TaNbAl6 (C2/m), (010) surface, 9.6 Å film; DFT (PBEsol); electron work function 4.43 eV
VBGe2 (P3m1), (11-20) surface, 3.6 Å film; DFT (PBEsol); electron work function 4.97 eV